According to PBEsol on HSE06 geometries, C on B's site next to O on N's site in BN (F-43m) (charge +1, spin 1/2, about C3v symmetry, nucleus: B with 4 N at 1.56 Å, 4.84 Å from the atom with the most spin, mean of 3 alike) has a ¹¹B isotropic HFCC of 1.14 MHz, a b(¹¹B) (A∥ = a + 2b) of 0.28 MHz, a nuclear quadrupole coupling constant of ¹¹B of -0.09 MHz and a Voronoi spin population of the atom of 0.002 electrons. At the rev-vdW-DF2//r²SCAN+rVV10 level, the reaction NH2* + H2S → SH* + NH3 (surface group's replacement) on GaN(10-10), with one NH2 on each top Ga and one H on each top N (0.99 nm² cell) (remark: not checked against measurements; a higher saddle may lie on the way; the saddle covers only a later part of the step; the saddle covers only part of the step) shows a reverse barrier height with respect to the products in their adsorbed state of 1.26 eV. According to r²SCAN molecular dynamics, a recoiling F atom in AlF3 (α-AlF3 structure, bonded to 2 Al, 176-atom cell at 0 K, kicked about 3° off [10-10], 49° from pointing at a bonded neighbour, on a line that passes 0.3 Å from the F atom 5.0 Å ahead) has a greatest distance of the primary recoil atom from its original site for an initial kinetic energy of 11.9 eV of 1.61 angstrom, a greatest distance of the primary recoil atom from its original site for an initial kinetic energy of 14.3 eV of 1.79 angstrom, a greatest distance of the primary recoil atom from its original site for an initial kinetic energy of 17.2 eV of 2.05 angstrom, a greatest distance of the primary recoil atom from its original site for an initial kinetic energy of 20.6 eV of 2.42 angstrom, a greatest distance of the primary recoil atom from its original site for an initial kinetic energy of 24.8 eV of 2.89 angstrom and a greatest distance of the primary recoil atom from its original site for an initial kinetic energy of 27.1 eV of 3.09 angstrom. According to DFT-PBEsol, Au at the coincidence interface of Ru(0001) with Ti-terminated TiN(111) (one solute atom per 1.01 nm², matched at 16:13 surface cells, rotated by 13.9°, TiN strained by 0.3% and 0.3%) (remark: the same calculation in r2SCAN missed its lab check; an idealized interface, with no sites tried inside the TiN; the conductor would break within itself first) has a solute-induced change in the work of separation per solute atom in the Rice-Wang model, solute on the Ru side after fracture (negative = embrittling) of -0.60 eV. At the DD-PBE0 on HSE06 geometries level, La substituting for Zr neighboring Ga substituting for Zr in monoclinic ZrO2 (charge -1, spin 1/2, about C1 symmetry, nucleus: Zr with 7 O at 2.03 to 2.37 Å, 2.14 Å from the atom with the most spin) (remark: this charge is never the stable one; the isotropic part lacks core polarization) shows an anisotropic component (A∥ − A_iso)/2 of the ⁹¹Zr hyperfine tensor of -0.65 MHz. At the harmonic transition-state theory on RPBE//rev-vdW-DF2 level, the conversion of surface-bound cyclo[C(CH3)(SiH)CHCHCHCH] to surface-bound cyclo[C(CH3)(Si)CHCHCHCH] and one hydrogen adatom on the scandium/silicon-terminated (010) face of ScSi (cell edges c < a < b) shows a log10(kf/s⁻¹) at 200 °C of 9.2, a log10(kf/s⁻¹) at 300 °C of 10.0, a log10(kf/s⁻¹) at 400 °C of 10.5 and a log10 kb (s⁻¹ per site, unit coverages) at 300 °C of 7.7. At the rev-vdW-DF2 level, C2H5(ads) on Rh(111) precovered with cyclopentadienyl (Cp) groups at 1.9 per nm² (supercell area of 1.57 nm²) shows a shortest C–Rh bond length between adsorbate and surface of 2.09 angstrom, a longest C–H bond in the adsorbed species of 1.11 angstrom and a length of the C–C bond in the adsorbed state of 1.52 angstrom. According to PBE0-D3(BJ)//ωB97X-D3(BJ), the bimolecular gas-phase abstraction step F + In(CH3)3 → In(CH2)(CH3)2 + HF (remark: the same calculation in ωB97M-V missed its lab check on activation energies; the saddle lies below the separated products) has a Δ‡H at 298 K (doublet PES, referenced to separated reactants) of -167.6 kJ/mol. At the PBE0-D3(BJ)//ωB97X-D3(BJ) level, the gas-phase dissociative ionization e⁻ + NbF5(OMe2) → NbF5 + Me2O⁺ + 2 e⁻ (remark: not checked against measurements) shows a thermochemical threshold at 0 K of 10.48 eV. According to PBEsol on HSE06 geometries, Hf on Y's site next to interstitial O in cubic Y2O3 (Ia-3) (charge 0, spin 1/2, on the Y site with 6 O at a mean 2.28 Å, about C1 symmetry, nucleus: Y with 7 O at 2.23 to 2.52 Å, 2.52 Å from the atom with the most spin) (remark: this charge is never the stable one; the isotropic part lacks core polarization) has an A_iso(⁸⁹Y) of 0.97 MHz and an anisotropic ⁸⁹Y hyperfine parameter b (A∥ = a + 2b) of -1.26 MHz. According to r²SCAN+rVV10, the reaction O-H* + SiH3(NiPr2) → O-SiH3* + HNiPr2 (first ligand exchange) on AlN(10-10) with adsorbed OH (one per top Al) and H (one per top N) (0.93 nm² supercell) has a zero-point vibrational energy (ZPVE) correction to the adsorption energy of the reactant before it reacts of 0.01 eV and a zero-point energy correction to the reaction energy from the separated reactants to the separated products of 0.04 eV. At the DFT-r2SCAN level, H in an interstitial position neighboring Ta substituting for W in 2H-WSe2 (2H polytype, at the measured lattice, charge 0, atom: Ta with 1 H at 1.98 Å, 6 Se at 2.55 to 2.59 Å and 2 W at 3.27 Å, part of the defect) shows a QTAIM atomic charge of Ta in the ground state of 1.57 e. According to DFT-PBEsol, the band of the torsion of OH bonded to Si (mixed with the torsion of OH bonded to Ge; one mode per cell) at the reacting site before the step Ge-O-H* + Hf(NMe2)4 → Ge-O-Hf(NMe2)3* + HNMe2 (earlier: GeCl4 binds at O-H and loses Cl as HCl, then H2O replaces the grafted group's Cl with OH, releasing HCl (three times)) on α-cristobalite SiO2(101) with 4.9 single silanols per nm² (1.6 nm² cell) (remark: such values missed their lab check in r2SCAN+rVV10; less sure, as it couples to atoms that were held) has an ω_harm of 613 1/cm. According to RPBE//rev-vdW-DF2, SiH3SiH2 on Si-terminated CoSi2(111) with 5.4 Co atoms per nm² preadsorbed (supercell area of 1.12 nm²) (remark: the same calculation in rev-vdW-DF2 missed its lab check on clean surfaces; a bond is so stretched that an adsorbate may be little more than its pieces) has a change in adsorption energy relative to the clean surface (positive = weaker binding) of -1.52 eV. According to RPBE ΔSCF on r²SCAN+rVV10 geometries, a surface W atom (bonded to H and 10 W, and to 2 C of the adsorbate; 0.1 Å above the adsorbate-free surface's top heavy atom) beside the adsorbed product of the step Et* → CH2=CH2* + H* (earlier: Et is adsorbed alone) on bare W(110) (coverage 0.88 per nm²) (remark: its lab check passed, but had no case like this; the product may have lower forms) has a BE(W 4f7/2) relative to the Fermi edge with single-line experimental calibration of 31.39 eV and a W 4f7/2 BE shift from the substrate signal of 0.00 eV. According to PBEsol on r²SCAN geometries, migration of the Mn interstitial in Mo3Si (Pm-3n, no. 223) has a magnetic moment of Mn at the transition state of 0 μB.